First-principles data

formula	space group	case	theory	remark	result
F/a-Al2O3 at 7.2 F atoms nm⁻²	-	surface O atom (bonded to 2 Al; 1.9 Å below the adsorbate-free surface's top heavy atom) beside intact adsorbed InMe3, areal coverage of 0.90 per square nanometer	r²SCAN on r²SCAN+rVV10 geometries	one small patch, and a learned potential made the glass; the surface is metastable, as it has a lower form; at best metastable, as a reacted form is lower; a bond of the surface opens	ground-state Bader charge of O -1.62 e; Bader charge on O in the core-hole state, including the charge of the hole -0.88 e
α-cristobalite SiO2(101) with 4.9 Q³ silanols/nm²	-	surface O atom (bonded to 2 Si; 1.3 Å below the surface's top heavy atom; one of 4 alike)	r²SCAN on r²SCAN+rVV10 geometries	-	ground-state Bader charge of O -1.61 e; Bader charge on O in the core-hole state, including the charge of the hole -0.88 e
monoclinic HfO2	P2_1/c, No. 14	Cd substituting for Hf, charge state -2	r2SCAN	-	O QTAIM charge (single atom, 2.2 Å from the defect centre, lower-valued of 2 site types there) -1.32 e; average Bader charge of 2 O atoms 2.2 Å from the defect center (higher-valued of 2 types at that distance) -1.26 e; Bader partial charge q on one oxygen atom lying 2.3 Å from the defect center -1.27 e; mean Bader charge on 3 O atoms at 2.4 Å from the defect centre -1.33 e; Bader partial charge q on one hafnium atom lying 3.3 Å from the defect center 2.63 e; mean Bader charge on 4 Hf atoms at 3.4 Å from the defect centre 2.65 e